First-principles data

| crystal | space group | case | method | remark | result |
|---|---|---|---|---|---|
| Fe₅Co₆Ga | Immm | neutral Fe antisite on the Co site (next to 6 Co, 6 Fe and 2 Ga), 24 atoms per supercell, pure elements as reference | DFT (PBEsol) | - | formation energy E_f 0.03 eV |
| LaAgSeSO₈ | P3m1 | - | SevenNet-0 (machine-learned potential) | - | maximum zone-centre phonon frequency ω_max of the modelled cell 1057 cm-1 |
| Mg₄PdAl | I422 | - | DFT (PBEsol) | - | lowest ω_opt(Γ) (< 0 if imaginary) 114.8 cm-1 |
| AgCu4Al2 | I4/mmm | - | HSE06 hybrid DFT | - | calculated VBM–CBM gap 0.00 eV |
| ZrTi₂Pd₃GeSi₂ | Cm | - | optPBE-vdW | - | energy at which optical absorption first reaches 10 per micrometre 1.457 eV; reflectance at 589 nm 60.01 %; RI at 589 nm 4.893; 589 nm extinction coefficient 3.771; RI at 193 nm 1.210; 193 nm extinction coefficient 2.586 |
| PdNi | - | (11-20) film, ca. 8 Å thick | r2SCAN meta-GGA | - | magnetic moment 0.55 μ_B/atom |
| PdNi5 | P-6m2 | (11-20) surface, 7.6 Å film | HSE06 hybrid DFT | doubtful: it includes the strain energy of another functional's geometry | surface formation energy 1.22 J/m^2 |
| Ag4Al3 | R-3m | (11-20) surface, 5.8 Å film | SCAN+rVV10 | doubtful: it includes the strain energy of another functional's geometry | surface formation energy 1.22 J/m^2 |